Computed values

## ScBaBS4 (P2_1/m, No. 11)
DFT (r2SCAN) results
remark: elastically unstable
C11: 105 GPa
C12: 27.5 GPa
C13: 29.8 GPa
C22: 90.6 GPa
C23: 24.7 GPa
C33: 121 GPa

## In8AuMg2 (P4/mmm, No. 123)
DFT (r2SCAN) results
remark: elastically unstable
C11: 65.3 GPa
C12: 39.5 GPa
C13: 43.1 GPa
C33: 61.1 GPa
C44: -1.1 GPa
C66: 9.0 GPa

## In5Mg6Sb (P2/m, No. 10)
DFT (r2SCAN) results
C11: 69.3 GPa
C12: 32.3 GPa
C13: 42.5 GPa
C22: 71.3 GPa
C23: 33.2 GPa
C33: 66.1 GPa

## ZnRhHfSc (P4mm, No. 99)
DFT (r2SCAN) results
C11: 138 GPa
C12: 110 GPa
C13: 98.3 GPa
C33: 165 GPa
C44: 61.6 GPa
C66: 76.8 GPa

## Ga2Ag4Y (Cmmm, No. 65)
DFT (r2SCAN) results
C44: 39.9 GPa
C55: 37.6 GPa
C66: 42.5 GPa

## Tl2(C2H2O4)(C2O4) (P2_1/c, No. 14)
r²SCAN+rVV10 results
C11: 91.1 GPa
C12: 19.3 GPa
C13: 14.7 GPa
C22: 44.5 GPa
C23: 15.4 GPa
C33: 43.2 GPa

## Ge4SbTe5 (GST415) (Immm, No. 71)
r²SCAN+rVV10 results
remark: elastically unstable
C44: -1.2 GPa
C55: 41.1 GPa
C66: 11.7 GPa

## Al2AgCa (R-3m, No. 166)
DFT (r2SCAN) results
C11: 125 GPa
C12: 39.7 GPa
C13: 39.0 GPa
C33: 146 GPa
C44: 43.5 GPa
C14: -2.8 GPa